First-principles data

Within DFT (r2SCAN), potassium hexafluorovanadate(V) in R3̄ is found to have a calculated E_g of 3.52 eV.
SmAl₄C₃N in P2₁/m was studied in DFT (r2SCAN), where its cell volume per atom equals 12.3 A^3/atom.
the Cs₄Zr₉N₁₂ (0001) surface in P3̄m1 was studied in r2SCAN+rVV10, where its surface formation energy equals 0.12 J m-2.
the beryllium sulfide (101̄) surface in Cc was studied in DFT (r2SCAN), where its surface formation energy equals 0.76 J m-2.
SrCd₂As₂ in P3̄m1 was studied in r2SCAN+rVV10, where its ΔH_f equals -0.78 eV per atom.
CuVO3 in C2/c was studied in r2SCAN+U, where its calculated smallest valence-to-conduction band separation at the same k-point equals 0.77 eV.
Within DFT (r2SCAN), Fe₃Co₄Zn in I4₁/amd is found to have a B_0 of 193 GPa.
Within r2SCAN+U, Cr₂MoO₆ in P4̄2₁m is found to have a cell volume per atom of 10.2 A^3/atom.